Q: What does HSE06 on r²SCAN geometries give for a Ga atom (bonded to 5 O; 3.94 Å from the defect) at interstitial H (charge -1; as a hydroxyl; nearest metals Zn at 2.5 Å, Ga at 2.7 Å, Ga at 2.8 Å, Zn at 2.8 Å and In at 2.9 Å) in InGaZnO4 quenched into the amorphous state at 3 K ps⁻¹ (remark: such values missed their lab check; a learned potential made the glass; metals trap two of the electrons, and in HSE06 such forms are almost never as stable as charge +1)?
A: The ⁷¹Ga QCC (C_Q) is 22.2 MHz.